Computed values

crystal  system  functional  remark  result
amorphous HfO2 with 6.7 OH per nm²  inhibitor layer of tris(dimethylamino)(methyl)silane (bound by SiMe(NMe2)3 + H* → SiC5H15N2* + C2H7N), 1.19 nm² cell  r2SCAN+rVV10  this method missed its lab check on layers' densities and losses; one patch of a glass that a learned potential made; this layer may not form  saturation coverage (until sites run out or further molecules gain over 0.5 eV less than the first) 1.7 molecules per nm²
bare Cu(111) surface  inhibitor layer of octylphosphonic acid (bound by OctPO3H2 → PC8H18O3* + ½ H2), in-plane cell area 1.48 nm²  r2SCAN+rVV10  this method missed its lab check on layers' densities and losses  saturation coverage (until sites run out or further molecules gain over 1.4 eV less than the first) 5.4 molecules per nm²
Mo(110), with half a layer of O in threefold hollows (2×1)  inhibitor layer of butanethiol (bound by BuSH → C4H9S* + ½ H2), 1.82 nm² cell  rev-vdW-DF2//r2SCAN+rVV10  r2SCAN+rVV10 missed its lab check on layers' densities and losses  saturation coverage (until sites run out or further molecules gain over 1.3 eV less than the first) 5.0 molecules per nm²
bare Ru(0001) surface  inhibitor layer of 3-hexyne (bound by hexyne → C6H9* + ½ H2), in-plane cell area 1.57 nm²  RPBE//r2SCAN+rVV10  r2SCAN+rVV10 missed its lab check on layers' densities and losses  saturation coverage (until sites run out or further molecules gain over 2.0 eV less than the first) 2.5 molecules per nm²